Crystal  Case  Theory  Remark  NQCC C_Q for ¹⁷O [MHz]
InGaZnO4 (amorphous, low density, 5.53 g/cm³)  O atom (bonded to 2 In and 1 Ga; 2.74 Å from the defect) at interstitial H (charge -1; as H on metal; nearest metals In at 1.8 Å, In at 2.1 Å, Zn at 2.9 Å, In at 3.4 Å and In at 3.5 Å)  LAK on r2SCAN geometries  such values missed their lab check; a learned potential made the glass; usually not the lowest form at this charge  4.01